DFT results

Q: What does r2SCAN give for Rb₂KBP₂ (I4/mmm, No. 139)?
A: The lowest zone-centre optic mode frequency (negative when imaginary) is -47.74 cm^-1.

Q: What does PBEsol+D3(BJ) give for silicon phosphide (R-3m, No. 166)?
A: The lowest zone-centre optic mode frequency (negative when imaginary) is 102.6 cm^-1.

Q: What does HSE06 give for Ga₂Li₂ScCa (P-3m1, No. 164)?
A: The lowest zone-centre optic mode frequency (negative when imaginary) is 87.93 cm^-1.

Q: What does PBEsol give for NbLaBa₂O₆ (I4/m, No. 87) (under uniaxial strain of +1.6% in the [100] direction)?
A: The lowest zone-centre optic mode frequency (negative when imaginary) is -69.88 cm^-1.

Q: What does rVV10 give for Pt₂TiSe₅Te (Cm, No. 8) (at 1.5 GPa)?
A: The lowest zone-centre optic mode frequency (negative when imaginary) is 41.80 cm^-1.

Task: estimate the PET-OMat-S (machine-learned potential) result for Ni₂PtCoFe₂ (P4mm, No. 99) (-0.8% equibiaxial strain in (110)).
Answer: lowest zone-centre optic mode frequency (negative when imaginary) 75.93 cm^-1

Task: estimate the HSE06 result for Gd3GaO (Pm-3m) (remark: not the ground state).
Answer: lowest zone-centre optic mode frequency (negative when imaginary) 68.80 cm^-1

Task: estimate the r2SCAN result for Au₅Cr (P2/m, No. 10) (remark: not the ground state).
Answer: lowest zone-centre optic mode frequency (negative when imaginary) 60.58 cm^-1

Task: estimate the PBEsol result for Heusler GaMnFe₂ (remark: not the ground state).
Answer: lowest zone-centre optic mode frequency (negative when imaginary) 232.9 cm^-1

Task: estimate the PET-OMAD-S (machine-learned potential) result for VY₂SbO₈ (I-4m2, No. 119).
Answer: lowest zone-centre optic mode frequency (negative when imaginary) 91.89 cm^-1, average lattice thermal conductivity at 300 K 3.259 W/m-K, κL perpendicular to c at 300 K 3.009 W/m-K, c-axis component of the lattice thermal conductivity tensor at 300 K 3.758 W/m-K and κl,avg (300 K, no isotope scattering) 3.262 W/m-K

Q: What does LDA give for InPd₂Zr (Fm-3m, No. 225)?
A: The lowest zone-centre optic mode frequency (negative when imaginary) is 85.57 cm^-1.

Q: What does MACE-MPA-0 (machine-learned potential) give for W₃Ti₂C₅ (Amm2, No. 38)?
A: The lowest zone-centre optic mode frequency (negative when imaginary) is 99.98 cm^-1.